Compound  Space group  Case  Method  Result  measured
triclinic C$_{10}$H$_{18}$Br$_2$Sb$_4$Te$_2$Sn  No. 2  -  rVV10  hole eff. mass (directional harmonic avg.) 1.406 m_0  -
tetragonal Ru$_2$LaSrSi$_2$  No. 99  -  r²SCAN  density 5.967 g/cm3; nearest-neighbor distance averaged over all atoms 2.653 Å; a-axis lattice constant 4.264 Å; c 7.421 Å; average distance from the Si site to its 4 nearest neighbors 2.411 Å  -
tetragonal CdBa$_2$Se$_2$F$_2$  No. 115  +3.6% [100]/[001] shear strain  WC  elastic strain energy 3.096 meV atom⁻¹; tangential stress 1.130 GPa  -
SnPbMg2Se2Te2  P3m1  -3% biaxial strain in the (0001) plane  HSE06  average volume per atom 30.6 Å^3/atom  -
C2H6Cl2SO  P21  -  HSE06+D3  average volume per atom 13.5 Å^3/atom  -
stannite-type ZnCu$_2$GeSe$_4$  -  -  WC  theoretical bandgap energy 0.00 eV  ZnCu2GeSe4 (phase not stated): band gap 1.63 eV (direct)
trigonal ZrPd$_3$SSe$_4$  No. 156  -  LDA  density of states N(E) averaged over approximately E$_F$ ± 0.2 eV 0.599 states/eV per atom  -
monoclinic Mn$_3$AsCl$_2$Br  No. 6  -  PBEsol+DMFT  largest long-lived d-shell local moment in the paramagnetic state 4.830 Bohr magnetons; maximum instantaneous local moment of a d shell 4.847 Bohr magnetons  -